r2SCAN gives melilite-type ZnSr$_{2}$Ge$_{2}$OS$_{6}$ an occupation n_3d per Zn atom of 10, a normalized first moment of the occupied Zn 3d projected density of states about the VBM of -5.64 eV, an occupation n_4s per Ge atom of 1.0, a normalized first moment of the occupied Ge 4s projected density of states about the VBM of -9.39 eV, an occupation n_4p per Ge atom of 1.8 and a normalized first moment of the occupied Ge 4p projected density of states about the VBM of -5.52 eV. r2SCAN+rVV10 gives intermetallic Ba$_{3}$SrPtBi$_{2}$ in Immm, orthorhombic an occupation n_5p per Ba atom of 6.0, a normalized first moment of the occupied Ba 5p projected density of states about the VBM of -13.63 eV, an occupation n_5d per Pt atom of 9.5, a normalized first moment of the occupied Pt 5d projected density of states about the VBM of -2.91 eV, an occupation n_6s per Bi atom of 1.9 and a normalized first moment of the occupied Bi 6s projected density of states about the VBM of -9.31 eV.